{"formula": "InAlCO", "sg": "#186", "xc": "GGA-PBEsol", "E_f [eV atom⁻¹]": -0.67}
{"formula": "iron nickel boride FeNiB₂", "sg": "#14", "xc": "GGA-PBE", "remark": "doubtful: it includes the strain energy of another functional's geometry", "E_f [eV atom⁻¹]": -0.31}
{"formula": "TaTi2Co6", "sg": "C222", "xc": "revTPSS", "remark": "doubtful: it includes the strain energy of another functional's geometry", "E_f [eV atom⁻¹]": -0.11}
{"formula": "WMoSSe₃", "case": "atomically thin sheet", "xc": "PET-OMat-S (machine-learned potential)", "E_f [eV atom⁻¹]": -0.68}
{"formula": "tantalum niobium tungsten sulfide TaNbW₂S₈", "sg": "#187", "xc": "DFT-LDA", "E_f [eV atom⁻¹]": -1.11}
{"formula": "CdZn₃S₃Se", "sg": "#156", "xc": "PET-OMat-S (machine-learned potential)", "E_f [eV atom⁻¹]": -0.73}
{"formula": "Ga₃Al₃PSb₅", "sg": "#156", "xc": "DFT-LDA", "E_f [eV atom⁻¹]": -0.16}
{"formula": "sodium scandium bismuth antimonide NaScBi₂Sb₂", "sg": "#38", "xc": "r²SCAN", "E_f [eV atom⁻¹]": -0.36}
{"formula": "barium aluminum zirconium oxide BaAl₂ZrO₆", "sg": "#155", "xc": "RPBE", "remark": "doubtful: it includes the strain energy of another functional's geometry", "E_f [eV atom⁻¹]": -2.85}
{"formula": "TiNbS4", "sg": "P21/c", "xc": "PET-OMat-S (machine-learned potential)", "E_f [eV atom⁻¹]": -1.01}
{"formula": "lithium thallium tin antimonide LiTlSnSb₂", "sg": "#115", "xc": "GGA-PBEsol", "remark": "doubtful: it includes the strain energy of another functional's geometry", "E_f [eV atom⁻¹]": -0.02}
{"formula": "NbWSSe3", "sg": "P3m1", "xc": "DFT-LDA", "remark": "doubtful: it includes the strain energy of another functional's geometry", "E_f [eV atom⁻¹]": -0.82}
{"formula": "BaSrNI", "sg": "#160", "xc": "revTPSS", "E_f [eV atom⁻¹]": -1.16}
{"formula": "PbSiSb₂", "sg": "#160", "xc": "GGA-PBEsol", "E_f [eV atom⁻¹]": 0.33}
{"formula": "TaTiCN", "sg": "#156", "xc": "GGA-PBE", "E_f [eV atom⁻¹]": -0.81}
{"formula": "thulium iron boride TmFe₁₂B₆", "sg": "#166", "xc": "GGA-PBE", "E_f [eV atom⁻¹]": -0.29}
{"formula": "NiCu intermetallic", "sg": "#221", "xc": "GGA-PBEsol", "E_f [eV atom⁻¹]": 0.09}
{"formula": "tin molybdenum vanadium sulfide SnMo₂VS₈", "sg": "#187", "xc": "PBE+D3(BJ)", "E_f [eV atom⁻¹]": -0.72}
{"formula": "CaMn₂Ga₂ intermetallic", "sg": "#139", "xc": "MACE-MPA-0 (machine-learned potential)", "E_f [eV atom⁻¹]": -0.17}
{"formula": "molybdenum cobalt nickel silicide MoCoNiSi₆", "sg": "#156", "xc": "SevenNet-0 (machine-learned potential)", "E_f [eV atom⁻¹]": -0.43}
{"formula": "zirconium molybdenum oxide ZrMoO₄", "sg": "#4", "xc": "GGA-PBEsol", "E_f [eV atom⁻¹]": -2.63}
{"formula": "Ti₂W₃ intermetallic", "sg": "#12", "xc": "r²SCAN", "remark": "doubtful: it includes the strain energy of another functional's geometry", "E_f [eV atom⁻¹]": -0.03}
{"formula": "cadmium zinc scandium oxide CdZnSc₄O₈", "sg": "#216", "xc": "GGA-PBE", "remark": "doubtful: it includes the strain energy of another functional's geometry", "E_f [eV atom⁻¹]": -2.88}
{"formula": "NbW2ReTe8", "sg": "Pmm2", "xc": "DFT-LDA", "remark": "doubtful: it includes the strain energy of another functional's geometry", "E_f [eV atom⁻¹]": -0.17}